At the PBE0-D3(BJ) level, the gas-phase reaction ZrCl2 → ZrCl + Cl (remark: a ground state's spin is unsure) shows a Zr-L bond length in the reactant (L = leaving ligand, bound through Cl) of 2.345 Å, a total Wiberg-Mayer bond order to the dissociating ligand of 0.99, a relaxed bond force constant k_relaxed for the bond that dissociates of 213 N/m, a total Bader charge of the departing ligand in the reactant complex of -0.69 e and an electronic dissociation energy to unrelaxed fragments of 514 kJ/mol.
According to PBE0-D3(BJ), the gas-phase reaction ZrCl3(OtBu) → ZrCl2(OtBu) + Cl has a Zr-L bond length in the reactant (L = leaving ligand, bound through Cl) of 2.347 Å, a total Wiberg-Mayer bond order to the dissociating ligand of 0.97, a relaxed bond force constant k_relaxed for the bond that dissociates of 227 N/m, a total Bader charge of the departing ligand in the reactant complex of -0.64 e and an electronic dissociation energy to unrelaxed fragments of 516 kJ/mol.